First-principles data

ordered Mg₀.₂₅Zn₀.₇₅S₀.₅Se₀.₅ (#160), under uniaxial strain of +1% in the [0001] direction, other dimensions fixed
functional: DFT (PBEsol)
remark: without LO-TO splitting
top optical phonon: 368 cm-1

Rb₂MnPbS₄ (#121)
functional: HSE06 hybrid DFT
remark: not the ground state
computed band gap: 2.13 eV

Na2CdSnTe4 (I-4)
functional: r2SCAN meta-GGA
lowest optical phonon at the zone centre (negative if imaginary): 29.04 cm⁻¹
mean electronic relative permittivity: 5.751
long-wavelength refractive index (mean over directions): 2.398

BaZrF₆ (#225)
functional: r2SCAN meta-GGA
energy of formation: -4.11 eV/atom

KMgPCl₆ (#149)
functional: DFT-LDA
volume: 25.3 Å³/atom

ordered LiCaAs₀.₅P₀.₅ (#115)
functional: r2SCAN meta-GGA
static permittivity: 9.9

ordered Cd₀.₅Zn₀.₅S₀.₂₅Te₀.₇₅ (#25)
functional: Stillinger-Weber (force field)
volume: 28.7 Å³/atom

MnFePtAl (F-43m)
functional: r2SCAN meta-GGA
remark: doubtful: the run may have ended in a false, metastable or unconverged electronic or spin state
density: 10.23 g/cm³
mean distance to the nearest neighbour: 2.599 Å
lattice constant a: 6.001 Å
mean distance from the Fe site to its 8 nearest neighbours: 2.599 Å